Compound	Space group	System	Theory	Result	measured
cubic Sr4NaB3N6	Im-3m, #229	-	r2SCAN meta-GGA	density 3.80 g/cm^3; E_compound − E_competing phases -60 meV per atom; cohesive energy 5.22 eV atom⁻¹	density = 3.754 g/cm³ (cubic, calculated from X-ray cell)
Zn16Si7CO40	Cm	-	r2SCAN meta-GGA	total magnetic moment per atom 0.00 μB/atom	-
alpha-ReCsO4	I4_1/amd, #141	-	r2SCAN meta-GGA	calculated bandgap energy 4.82 eV	-
orthorhombic HoTeI	Pmmn, #59	-	the study of doping limits (r²SCAN+rVV10, against HSE06's band edges)	depth of the n-type pinning level below the bottom of the conduction band -0.57 eV; p-type doping limit relative to the valence band maximum 0.24 eV	-
Ti2NbMo2	R-3m	-	r2SCAN meta-GGA	volume 16.4 Å3/atom	-
Zr2Zn3Al	R-3m	(0001) surface	r2SCAN meta-GGA	adsorption energy of the undissociated NH3 molecule with the r²SCAN meta-GGA -1.09 eV	-
monoclinic InCuTeS	Cc, #9	-	r²SCAN+rVV10	volume 25.0 Å3/atom	-
monoclinic Al2Ag2Te3S	C2, #5	-	HSE06+D3	heat of formation -0.49 eV atom⁻¹	-
monoclinic Nb5HfC6	C2/m, #12	interstitial He atom	r2SCAN meta-GGA	He binding energy (one added atom) -5.32 eV; effective volume of one added helium atom 6.0 Å^3; change in total magnetic moment of the cell on adding one He atom 0.00 Bohr magnetons	-
orthorhombic Sr2OCl2	Ibam, #72	Sr vacancy	the study of a defect (r²SCAN+rVV10, against HSE06's band edges)	ΔEf of the defect at midgap under optimal growth conditions for its formation 1.69 eV	-
monoclinic TiZrC	C2/m, #12	(100) slab	BEEF-vdW, on RPBE's structures	H adsorption energy (BEEF-vdW) -1.30 eV	-
monoclinic ZrBi8Si7O28	Cm, #8	-	r²SCANh	calculated bandgap energy 3.41 eV	-
tetragonal SnZnSb2	I-42d, #122	-	r²SCAN+rVV10	volume 31.1 Å3/atom	-
cubic Y32N31	Pm-3m, #221	without spin polarization	r2SCAN meta-GGA	volume 14.9 Å3/atom	-
monoclinic AlIn3Sr3	C2/m, #12	-	r²SCAN+rVV10	crystal elongation from the Wulff construction 1.04; flatness of the Wulff construction 1.27; percentage area of the main crystallographic form in the equilibrium habit 29 %; weighted surface energy of the Wulff shape 0.716 J m⁻²; formation energy E_f of 5 nm NPs -0.316 eV atom⁻¹; Wadell sphericity of the Wulff polyhedron 0.92	-
smithsonite (ZnCO3)	R-3c	-	derived from HSE06, and from the study of doping limits (r²SCAN, against HSE06's band edges)	energy span from the hole-doping limit to the electron-doping limit 3.34 eV	-
tetragonal In2SbP	I-42d, #122	-	HSE06+D3	calculated bandgap energy 0.99 eV	-
Zn2Mn2Nb2O9	P-3c1	-	r2SCAN meta-GGA	bulk elastic modulus 167 GPa	-
monoclinic Cu3PSe3S	Cm, #8	-	r²SCAN+rVV10	bulk elastic modulus 80 GPa	-
rhombohedral Ti15RhS32	R3m, #160	(110) slab	r2SCAN meta-GGA	surface energy γ 0.44 J m⁻²	-
orthorhombic ZnMg5N4	Pmmn, #59	-	G0W0 with spin-orbit coupling	calculated bandgap energy 2.40 eV	-
monoclinic In2Se3	Cm, #8	without spin polarization	r²SCAN+rVV10	density 5.95 g/cm^3; cohesive energy 3.33 eV atom⁻¹	In2Se3 (phase not stated): density = 5.67 g/cm³ (300 K), cohesive energy = 3.05 eV per atom (heats of formation)
Ho5CoBi2	Pnma	-	r²SCAN+rVV10	volume 26.3 Å3/atom	-
tetragonal Fe3B2	P4/mbm, #127	-	r2SCAN meta-GGA	highest magnetic moment on any atom 2.67 Bohr magnetons; spontaneous magnetization 1.90 T; absolute value of the spin polarization at EF 32 %; E(lowest non-FM order) − E(FM) 125 meV per magnetic atom	-